DFT results

formula & case & functional & remark & shortest bond length Si-C [Å] & longest bond length Si-C [Å] & bond length Si-Si (to the surface) [Å] & bond length Si-Ti (to the surface) [Å] & height above the adsorbate-free surface's top heavy atom [Å] \\
\hline
clean C54-TiSi$_{2}$(001) & Si atom (in C3H9Si; bonded to 3 C, and to Si and Ti of the surface) of reacted SiMe3(OMe) (split into C3H9Si (on Si and Ti) and CH3O (on Ti)), coverage = 0.64/nm2 & r2SCAN+rVV10 & the thin slab distorts; the surface is metastable, as it has a lower form; other products may be lower & 1.89 & 1.93 & 2.44 & 2.90 & 2.3 \\